Calculated properties

According to transition-state theory on HSE06-D3(BJ)//r²SCAN+rVV10 with a CCSD(T) cluster correction, the reaction O-BEt2* + NH3 → O-BEt(NH2)* + C2H6 (co-reactant's ligand exchange; following O-H* + BEt3 → O-BEt2* + C2H6; the grafted B is bonded to one O of the surface) on α-cristobalite SiO2(101) surface with 4.9 single silanol groups/nm² (1.63 nm² cell) (remark: r2SCAN+rVV10 missed its lab check on barriers) has a log10 of the rate constant of crossing the barrier in s⁻¹ (from the adsorbed state, 300 °C) of -2.7 and a log10 of the rate constant of crossing the barrier in s⁻¹ (from the adsorbed state, 400 °C) of -0.5.